DFT results

* orthorhombic Y$_{3}$Mg$_{2}$Ir$_{2}$PdZn (space group Amm2): r²SCAN wavelength of the dip in reflectivity 500 nm, reflectance at the dip 53 %
* tetragonal V$_{5}$CrMn$_{4}$ (space group P4/mmm): r²SCAN wavelength of the dip in reflectivity 610 nm, reflectance at the dip 47 %
* tetragonal VGe$_{2}$ (space group I4/mmm): r²SCAN wavelength of the dip in reflectivity 660 nm, reflectance at the dip 50 %
* Ba2AuGe3 (space group Fmmm): r²SCAN wavelength of the dip in reflectivity 420 nm, reflectance at the dip 39 %
* cubic CuPd$_{2}$S$_{4}$ (space group Fd$\bar{3}$m): r²SCAN wavelength of the dip in reflectivity 420 nm, reflectance at the dip 45 %
* cubic ordered VW$_{0.5}$Mo$_{0.5}$ (space group Fm$\bar{3}$m): r²SCAN wavelength of the dip in reflectivity 400 nm, reflectance at the dip 54 %
* monoclinic FeN$_{2}$Se$_{2}$ (space group C2/m): r2SCAN+rVV10 wavelength of the dip in reflectivity 540 nm, reflectance at the dip 26 %
* Co4RhPd (space group F-43m): r²SCAN wavelength of the dip in reflectivity 480 nm, reflectance at the dip 57 %
* cubic Sc$_{2}$PtZn (space group Fm$\bar{3}$m): r²SCAN wavelength of the dip in reflectivity 520 nm, reflectance at the dip 24 %
* tetragonal Sr$_{2}$TaPt$_{7}$P$_{3}$ (space group I$\bar{4}$m2): r²SCAN wavelength of the dip in reflectivity 490 nm, reflectance at the dip 43 %
* cubic Mn$_{2}$ZrAl (space group Fm$\bar{3}$m): r²SCAN wavelength of the dip in reflectivity 480 nm, reflectance at the dip 38 %
* La4Ir2Sn (space group Cmcm): r²SCAN wavelength of the dip in reflectivity 430 nm, reflectance at the dip 46 %
* hexagonal Ca$_{2}$Mg$_{3}$Zn$_{3}$Ge$_{3}$ (space group P$\bar{6}$2m): r²SCAN wavelength of the dip in reflectivity 390 nm, reflectance at the dip 52 %
* tetragonal CuGaAl (space group P4$_{2}$/mmc): r²SCAN wavelength of the dip in reflectivity 650 nm, reflectance at the dip 45 %
* full-Heusler Pd$_{2}$MnSb: r²SCAN wavelength of the dip in reflectivity 600 nm, reflectance at the dip 43 %
* TiNb2S6 (space group C2/m): r2SCAN+rVV10 wavelength of the dip in reflectivity 410 nm, reflectance at the dip 20 %
* La2Cu3GaAl4 (space group P-4m2): r²SCAN wavelength of the dip in reflectivity 690 nm, reflectance at the dip 49 %
* tetragonal Sc$_{2}$CoCu$_{2}$ (space group I4/mmm): r²SCAN wavelength of the dip in reflectivity 540 nm, reflectance at the dip 41 %
* YSc3Hf2N6 (space group C2/m): r²SCAN wavelength of the dip in reflectivity 560 nm, reflectance at the dip 1 %
* hexagonal Sc$_{3}$P$_{2}$Te (space group P6$_{3}$/mmc): r²SCAN wavelength of the dip in reflectivity 620 nm, reflectance at the dip 31 %
* trigonal Co$_{2}$Al$_{2}$Ge (space group P$\bar{3}$m1): r²SCAN wavelength of the dip in reflectivity 470 nm, reflectance at the dip 33 %
* orthorhombic InSb$_{3}$ (space group Amm2): r2SCAN+rVV10 wavelength of the dip in reflectivity 690 nm, reflectance at the dip 67 %
* YbAg3Al2 (space group Cmmm): r²SCAN wavelength of the dip in reflectivity 480 nm, reflectance at the dip 49 %
* Rh5Ga2Si (space group Pbam): r²SCAN wavelength of the dip in reflectivity 670 nm, reflectance at the dip 59 %
* orthorhombic ScAgGa (space group Imm2): r²SCAN wavelength of the dip in reflectivity 420 nm, reflectance at the dip 40 %
* rhombohedral LaAuBi (space group R$\bar{3}$m): r2SCAN+rVV10 wavelength of the dip in reflectivity 580 nm, reflectance at the dip 41 %
* cubic PdTe (space group Fm$\bar{3}$m): r²SCAN wavelength of the dip in reflectivity 440 nm, reflectance at the dip 35 %
* Sb3O7 (space group Imma): r²SCAN wavelength of the dip in reflectivity 690 nm, reflectance at the dip 9 %
* tetragonal Sr$_{2}$AgGa$_{4}$Ge$_{3}$ (space group P$\bar{4}$m2): r²SCAN wavelength of the dip in reflectivity 400 nm, reflectance at the dip 55 %
* trigonal Cu$_{3}$P (space group P$\bar{3}$m1): r²SCAN wavelength of the dip in reflectivity 400 nm, reflectance at the dip 41 %
* monoclinic Mg$_{2}$Ag$_{5}$Al$_{3}$ (space group C2/m): r²SCAN wavelength of the dip in reflectivity 650 nm, reflectance at the dip 68 %
* Sc4Pd2AuGa (space group R-3m): r²SCAN wavelength of the dip in reflectivity 420 nm, reflectance at the dip 29 %